| Compound | Symmetry | Case | Functional | Remark | Isotropic hyperfine coupling constant of ¹⁷⁷Hf [MHz] | Dipolar ¹⁷⁷Hf hyperfine coupling constant T (A∥ = a_iso + 2T) [MHz] |
|---|---|---|---|---|---|---|
| o-HfO2 | Pca21, No. 29 | N_O-N_O pair, charge +1, spin 1/2, on the O site with 3 Hf at a mean 2.10 Å and the O site with 3 Hf at a mean 2.10 Å, about C1 symmetry, nucleus: Hf with 6 O at 2.04 to 2.25 Å and 1 N at 2.35 Å, 3.2 Å from the atom with the most spin | r²SCAN on HSE06 geometries | the electron may be partly the host's own; the isotropic part lacks core polarization | 77.3 | 5.19 |